Simulation summary

Q: What does DFT (PBEsol) give for the (110) surface of ScV2 (I4/mmm) (9.0 Å thick film)?
A: The density of states within about 0.2 eV of the Fermi level is 1.368 states/eV per atom.

Q: What does DFT (r2SCAN) give for the (11-20) surface of Al2Au2BaMg (P-3m1) (6.7 Å thick film)?
A: The density of states within about 0.2 eV of the Fermi level is 0.648 states/eV per atom.